{"formula": "wurtzite GaN with Mg on 16.7% of the cation sites and Ge on 16.7% of the cation sites", "case": "stress-free, one quasi-random Ga32Mg8Ge8N48 cell, single domain", "xc": "DFT-LDA", "remark": "the same calculation in r2SCAN+rVV10 missed its lab check", "piezoelectric constant d33 [pm/V]": 3.6, "piezoelectric constant d31 [pm/V]": -1.8, "piezoelectric constant d15 [pm/V]": -3.8, "piezoelectric constant d33,f of a clamped film (along c) [pm/V]": 2.62}
{"formula": "the gas-phase dissociative ionization e⁻ + MgCl(SH) → Mg(SH)⁺ + Cl + 2 e⁻", "xc": "PBE0-D3(BJ)//ωB97X-D3(BJ)", "remark": "not checked against measurements", "thermochemical threshold energy at 0 K [eV]": 12.00}
{"formula": "SiCl₂F₂ on Si-terminated Mo₃Si(110)", "xc": "detailed balance with unit sticking on optB88-vdW//rev-vdW-DF2", "remark": "the same calculation in rev-vdW-DF2 missed its lab check on binding energies", "log10 of the desorption rate constant in s⁻¹ (200 °C)": 11.9, "log10 of the desorption rate constant in s⁻¹ (300 °C)": 12.6, "log10 of the desorption rate constant in s⁻¹ (400 °C)": 13.0}
{"formula": "Ru(0001) substrate with a pseudomorphic Ti coating", "xc": "GGA-PBEsol", "remark": "the same calculation in r2SCAN+rVV10 missed its lab check on wetting", "energy per atom to add monolayer 1 from the unstrained bulk metal (negative if it wets) [eV]": -0.33, "energy per atom to add monolayer 2 from the unstrained bulk metal [eV]": 0.08, "energy per atom to add monolayer 3 from the unstrained bulk metal [eV]": 0.16, "change in surface energy from the first monolayer, against the bulk metal [J/m²]": -0.83, "binding energy per atom of the first monolayer against free atoms (positive if bound) [eV]": 6.15, "energy per atom to bury the first monolayer under the substrate's top layer [eV]": -0.32}
{"formula": "CH₃C(CH₂)N adsorbed on the N-terminated (101̄1) surface of ε-TaN", "xc": "rev-vdW-DF2", "shortest bond from adsorbate C to surface Ta [Å]": 2.17, "shortest bond from adsorbate N to surface Ta [Å]": 2.15, "longest C-H bond length within the adsorbate [Å]": 1.10, "longest C-C bond length within the adsorbate [Å]": 1.53, "C-N bond length within the adsorbate [Å]": 1.42}
{"formula": "S at the Rh(111)/TaN(0001) coincidence interface with N-terminated WC-type TaN", "case": "one solute atom per 1.00 nm², with TaN strained 1.5% and 1.5% to fit a 16:13 surface-cell match at 13.9° rotation", "xc": "r²SCAN", "remark": "this method missed its lab check; an idealized interface, with no sites tried inside the TaN; the fracture surfaces are metastable; the host has moments that may be an artifact", "Rice-Wang change in the work of separation per solute atom (negative if embrittling) (solute on the Rh fracture surface) [eV]": -2.21, "change in the work of separation per area (solute on the Rh fracture surface) [J/m²]": -0.35}
{"formula": "GaN(10-10), with one NH2 on each top Ga and one H on each top N", "case": "surface Ga atom (bonded to 4 N; 2.7 Å below the surface's top heavy atom; one of 6 alike)", "xc": "HSE06 ΔSCF on r2SCAN+rVV10 geometries", "remark": "its lab check passed, but had no case like this; its calibration, in a metal, may not carry over", "core-level Ga 2p3/2 binding energy (from the vacuum level, calibrated to one measured line) [eV]": 1121.32}
{"formula": "the gas-phase dissociation GaMe2(iBu)⁻ → GaMe2 + iBu⁻", "xc": "ωB97M-V//ωB97X-D3(BJ)", "remark": "not checked against measurements; the ion is at best metastable", "dissociation energy at 0 K [eV]": 2.90}
{"formula": "substrate-free HfO₂ film 6 cation layers thick, cut parallel to the (100) plane of the monoclinic P21/c crystal", "case": "clean film held at +3% biaxial lattice strain", "xc": "one-shot HSE06 on r2SCAN+rVV10 orbitals and geometries", "remark": "not checked against measurements; the k-mesh can miss a band edge", "electron affinity (from the bulk band edge, mean of both faces) [eV]": 3.06}
{"formula": "polar orthorhombic (Pca21) ZrO2 with Sc on 12.5% of the cation sites and F on 6.25% of the anion sites", "case": "stress-free, one quasi-random Zr28Sc4O60F4 cell", "xc": "r2SCAN+rVV10", "remark": "not checked against measurements", "calculated band gap (counting any defect levels) [eV]": 4.44}
{"formula": "alpha-quartz SiO2", "sg": "P3221", "case": "interstitial Si, net spin 0 μB at charge +2 and 1 μB at charge +1, in a metastable form at charge +2", "xc": "r²SCAN", "mass-weighted displacement ΔQ between the charge states (+2/+1) [amu^½ Å]": 7.59, "largest displacement of an atom between the charge states (+2/+1) [Å]": 0.80}
{"formula": "monoclinic (P21/c) HfO2 with Y on 12.5% of the cation sites and compensating vacancies on 3.12% of the O sites", "case": "clamped to the polar phase's (111) plane at +2% biaxial strain, in its own lowest orientation, one quasi-random Hf28Y4O62 cell", "xc": "r2SCAN+rVV10", "remark": "not checked against measurements", "mean static permittivity (at fixed strain)": 17.9, "static permittivity normal to the film (at fixed strain, with its long axis at about 55° to the film's normal, its twofold axis at about 55° to the film's normal and the normal within its obtuse angle)": 18.5, "mean optical permittivity": 4.56, "lowest principal static permittivity (at fixed strain)": 15.7, "middle principal static permittivity (at fixed strain)": 18.5, "highest principal static permittivity (at fixed strain)": 19.6}
{"formula": "the gas-phase reaction GaBr3 + HF → GaFBr2 + HBr", "xc": "CCSD(T)//PBE0-D3(BJ)", "reaction enthalpy at 298 K [kJ/mol]": 44.6}
{"formula": "amorphous Ga-Zn oxide (Ga:Zn = 2:1)", "case": "O atom (bonded to 3 Ga; 2.57 Å from the defect) at an O vacancy holding two H (charge +2; as one H on metal and a hydroxyl; the missing O was bonded to 3 Ga; nearest metals Ga at 1.6 Å, Ga at 2.0 Å, Ga at 2.7 Å, Ga at 3.4 Å and Ga at 3.4 Å)", "xc": "HSE06 on r2SCAN geometries", "remark": "such values missed their lab check; a learned potential made the glass; includes a lasting rearrangement of the glass", "quadrupole coupling C_Q of ¹⁷O [MHz]": 6.03}
{"formula": "MoO₂Cl₂(a) → MoO₂Cl(a) + Cl(a) on the Mo(110) facet", "xc": "RPBE//rev-vdW-DF2", "remark": "it probably has a faster way to split", "activation barrier from the adsorbed reactant [eV]": 0.49, "energy of the transition state relative to the gas-phase reactant [eV]": -2.39}
{"formula": "O_i point defect near the interface of a-HfO₂ on a-In₃GaZn₂O₈", "case": "1.0 Å into the amorphous HfO2 from interface 1, bonded to 1 In + 2 O at charge +2, bonded to 1 Hf + 1 In + 1 Zn at charge -2, Fermi level at the VBM of amorphous In3GaZn2O8, against O2 molecules", "xc": "HSE", "remark": "one site in one model; not checked against measurements", "formation energy (charge +2) [eV]": 0.07, "formation energy (charge +1) [eV]": -0.40, "formation energy (charge 0) [eV]": 0.71, "formation energy (charge -1) [eV]": 2.69, "formation energy (charge -2) [eV]": 3.90}
{"formula": "niobium trialuminide (NbAl₃)", "sg": "I4/mmm", "case": "decohesion between adjacent (001) planes, D022 structure, cut between atomic planes 2.14 Å apart, with Al outermost on one side and Nb and Al on the other", "xc": "r²SCAN", "remark": "not checked against measurements", "rigid work of separation (both faces together, unrelaxed) [J/m²]": 4.67, "peak traction (in rigid separation) [GPa]": 30.0, "opening at the peak traction [Å]": 0.66, "rigid work of separation per broken bond [eV]": 0.54}
{"formula": "gaseous TaF(NH2)", "case": "name: amidofluorotantalum", "xc": "B2GP-PLYP-D3(BJ)//ωB97X-D3(BJ)", "remark": "not checked against measurements; a ground state's spin is unsure; spin-contaminated", "vertical ionization energy [eV]": 7.32, "adiabatic ionization energy [eV]": 7.18, "vertical electron affinity [eV]": 0.58, "adiabatic electron affinity [eV]": 0.73}
{"formula": "tetragonal ZrO₂:Ti (P42/nmc, Ti at 9.38% of cations)", "case": "zero external stress, random alloy modelled by one Zr₂₉Ti₃O₆₄ SQS", "xc": "r2SCAN+rVV10", "remark": "not checked against measurements", "shortest edge of the pseudocubic cell [Å]": 5.060, "middle edge of the pseudocubic cell [Å]": 5.070, "longest edge of the pseudocubic cell [Å]": 5.218}
{"formula": "H₃PO₄-assisted hydrolysis of the Si–N bond in the silicon nitride cluster model Si(NH₂)F₂-NH₂ in aqueous solution", "case": "microsolvated by 3 extra waters, 1 mol/L etchant, associative route", "xc": "ωB97M-V/SMD//B3LYP-D4", "remark": "this method missed its lab check", "electronic energy of the reactant complex relative to the separated reactants [kJ/mol]": -35.7, "electronic energy of the first transition state relative to the separated reactants (Si-O forms and H transfer) [kJ/mol]": -15.8, "electronic energy of the first intermediate relative to the separated reactants (adduct) [kJ/mol]": -96.3, "electronic energy of the second transition state relative to the separated reactants (H transfer) [kJ/mol]": -75.8, "electronic energy of the second intermediate relative to the separated reactants (adduct) [kJ/mol]": -133.2, "electronic energy of the third transition state relative to the separated reactants (Si-O forms) [kJ/mol]": -118.7}
{"formula": "amorphous phase of In-Ga-Zn-O with 1:1:2 cation stoichiometry", "case": "O atom (bonded to 1 In, 1 Ga and 1 Zn at 1.88 to 2.10 Å), non-defective cell, melt-quench realization 1", "xc": "LAK on r2SCAN geometries", "remark": "such values missed their lab check; a learned potential made the glass", "quadrupole coupling C_Q of ¹⁷O [MHz]": 2.78}
{"formula": "the reaction ScBr3* + Al* → ScBr2* + AlBr* on Al/Sc-terminated Al3Sc(111)", "xc": "RPBE//rev-vdW-DF2", "remark": "this method puts whole depositions too far uphill", "reaction energy (each species adsorbed separately) [eV]": 0.48}
{"formula": "loss of one F atom from adsorbed IrF₆ to the Al/Ir-terminated IrAl(110) surface, leaving IrF₅* and F*", "xc": "harmonic transition-state theory on RPBE//rev-vdW-DF2", "remark": "the surface itself rearranges; it probably has a faster way to split", "log10 of the forward rate constant in s⁻¹ (200 °C)": 12.8, "log10 of the forward rate constant in s⁻¹ (300 °C)": 12.8, "log10 of the forward rate constant in s⁻¹ (400 °C)": 12.8, "log10 of the backward rate constant in s⁻¹ (300 °C, per site at unit coverages)": -8.3, "log10 of the reaction probability per collision from the gas (300 °C)": 0.0}
{"formula": "dissociative electron attachment to gas-phase HfCl(NH₂)₃ yielding Cl⁻ and Hf(NH₂)₃", "xc": "ωB97M-V//ωB97X-D3(BJ)", "remark": "not checked against measurements", "thermochemical threshold energy at 0 K [eV]": 1.97}